Computed values

We ran HSE06 on r2SCAN geometries on a Ga atom (bonded to 4 O; 3.04 Å from the defect) at interstitial H (charge -1; as a hydroxyl; nearest metals Ga at 2.2 Å, Zn at 2.4 Å, Ga at 2.4 Å, In at 2.9 Å and Ga at 3.0 Å) in InGaZnO₄ in the amorphous state (remark: such values missed their lab check; a learned potential made the glass; metals trap two of the electrons, and in HSE06 such forms are almost never as stable as charge +1; includes a lasting rearrangement of the glass) and found that its quadrupole interaction constant C_Q of the ⁷¹Ga nucleus is -11.7 MHz.